Task: estimate the r2SCAN+rVV10 result for a shorted capacitor of polar (Pca21) Hf0.5Zr0.5O2 (001) on Ti-ended TiN(111) and under Pd(111) (8 cation planes thick, ordered alloy, rock-salt TiN and fcc Pd strained to fit the film, abrupt single-domain model, polarization counted from cubic fluorite, polarized toward the top interface) (remark: not checked against measurements).
Answer: mean out-of-plane polar shift between the cation and anion sublattices in the bulk 0.29 angstrom

Task: estimate the r2SCAN+rVV10 result for a polar tetragonal (P4mm) PbZr0.5Ti0.5O3(001) slab between the (001) faces of two short-circuited vanadium electrodes (16 cation planes thick, ending in (Zr,Ti)O2 below and PbO above, ordered alloy, bcc V strained to fit the film, single domain, polarized toward the top interface) (remark: not checked against measurements).
Answer: mean out-of-plane polar shift between the cation and anion sublattices in the bulk 0.42 angstrom

Q: What does r2SCAN+rVV10 give for a slab of hexagonal wurtzite Ga0.67Sc0.33N(0001) in contact on both sides with the (0001) surface of short-circuited rhenium electrodes (8 cation layers thick, ordered alloy with zigzag minority-cation chains, hcp Re strained to match the film, single domain) (remark: not checked against measurements)?
A: The mean out-of-plane polar shift between the cation and anion sublattices in the bulk is 0.58 angstrom.

Task: estimate the r2SCAN+rVV10 result for a wurtzite-phase Al0.67Sc0.33N(0001) layer between two molybdenum (110) contacts held at the same potential (8 cation planes thick, ordered alloy with zigzag chains of the rarer cation, at +2% biaxial strain, bcc Mo strained to fit the film, abrupt single-domain model) (remark: not checked against measurements).
Answer: mean out-of-plane polar shift between the cation and anion sublattices in the bulk 0.43 angstrom